rhombohedral CdZnSeTe (R3m), +2.4% biaxial (10-10) strain at constant perpendicular cell length by DFT (LDA) (remark: without LO-TO splitting) -> highest phonon wavenumber at q = 0 (without LO–TO splitting) 175 1/cm
Ni8GeSi7 (Cm) by DFT-PBEsol -> E<sub>form</sub> -0.56 eV atom⁻¹